- TiZnTe4 [P2/m]: rVV10 near-Fermi-level density of states (DOS, window half-width ≈ 0.4 eV) 0.519 states/eV per atom